Computed values

YAgO2 in R-3m, no. 166 by r2SCAN -> Hill-averaged shear modulus GH 30.74 GPa, VRH Young's modulus 84.72 GPa, second-order elastic constant C11 179.4 GPa, second-order elastic constant C12 62.59 GPa, second-order elastic constant C13 79.19 GPa
BaAg2Sn3 in P6/mmm by SevenNet-l3i5 (machine-learned potential) -> Hill-averaged shear modulus GH 7.89 GPa, VRH Young's modulus 22.46 GPa, second-order elastic constant C11 57.94 GPa, second-order elastic constant C12 42.88 GPa, second-order elastic constant C13 39.53 GPa, second-order elastic constant C33 79.49 GPa
SrMgSn2Se4 in Cmmm, no. 65 by PBEsol -> Hill-averaged shear modulus GH 26.45 GPa, VRH Young's modulus 68.36 GPa, Poisson's ratio (Hill) 0.292, polycrystalline longitudinal elastic wave velocity vl 4.093 km s⁻¹, transverse elastic wave velocity in the polycrystal 2.218 km s⁻¹, Debye temperature ΘD from the average sound velocity 249.8 K
CoAlGe in P4/nmm by MACE-MPA-0 (machine-learned potential) -> Hill-averaged shear modulus GH 67.56 GPa, VRH Young's modulus 174.2 GPa, second-order elastic constant C11 220.5 GPa, second-order elastic constant C12 53.77 GPa, second-order elastic constant C13 104.2 GPa, second-order elastic constant C33 323.3 GPa
Cd4MnPd5 in P4/mmm, no. 123 by SevenNet-l3i5 (machine-learned potential) (remark: not the ground state) -> Hill-averaged shear modulus GH 27.14 GPa, VRH Young's modulus 75.24 GPa, second-order elastic constant C11 132.0 GPa, second-order elastic constant C12 88.07 GPa, second-order elastic constant C13 105.4 GPa, second-order elastic constant C33 139.0 GPa
HfTiVN4 in Cmc2_1, no. 36 by PET-OMat-S (machine-learned potential) -> Hill-averaged shear modulus GH 145.9 GPa, VRH Young's modulus 351.1 GPa, Poisson's ratio (Hill) 0.204, polycrystalline longitudinal elastic wave velocity vl 7.084 km s⁻¹, transverse elastic wave velocity in the polycrystal 4.322 km s⁻¹, Debye temperature ΘD from the average sound velocity 656.9 K
W4GaTe4Se4 in F-43m, no. 216 by SevenNet-0 (machine-learned potential) -> Hill-averaged shear modulus GH 17.38 GPa, VRH Young's modulus 48.47 GPa, second-order elastic constant C11 95.29 GPa, second-order elastic constant C12 67.38 GPa, second-order elastic constant C44 20.12 GPa, Poisson's ratio (Hill) 0.395
FeV2InN in P4/mmm by PET-OMat-S (machine-learned potential) -> Hill-averaged shear modulus GH 68.03 GPa, VRH Young's modulus 177.0 GPa, second-order elastic constant C11 296.0 GPa, second-order elastic constant C12 97.55 GPa, second-order elastic constant C13 87.08 GPa, second-order elastic constant C33 215.0 GPa
LaY4LuO9 in Cm, no. 8 by SevenNet-0 (machine-learned potential) -> Hill-averaged shear modulus GH 54.03 GPa, VRH Young's modulus 142.7 GPa, Poisson's ratio (Hill) 0.320, polycrystalline longitudinal elastic wave velocity vl 5.704 km s⁻¹, transverse elastic wave velocity in the polycrystal 2.934 km s⁻¹, Debye temperature ΘD from the average sound velocity 402.6 K
TaMnPd6 in P4/mmm, at 10 GPa by SevenNet-l3i5 (machine-learned potential) -> Hill-averaged shear modulus GH 79.36 GPa, VRH Young's modulus 211.2 GPa, second-order elastic constant C11 282.9 GPa, second-order elastic constant C12 164.1 GPa, second-order elastic constant C13 171.0 GPa, second-order elastic constant C33 295.3 GPa
Sr3Tl in P4/mmm, no. 123 by PET-OMat-S (machine-learned potential) -> Hill-averaged shear modulus GH 9.81 GPa, VRH Young's modulus 24.26 GPa, second-order elastic constant C11 29.87 GPa, second-order elastic constant C12 9.96 GPa, second-order elastic constant C13 8.85 GPa, second-order elastic constant C33 24.03 GPa
SiSb4S7 in P-3m1, no. 164 by rev-vdW-DF2 -> Hill-averaged shear modulus GH 25.74 GPa, VRH Young's modulus 63.19 GPa, second-order elastic constant C11 99.54 GPa, second-order elastic constant C12 26.41 GPa, second-order elastic constant C13 20.53 GPa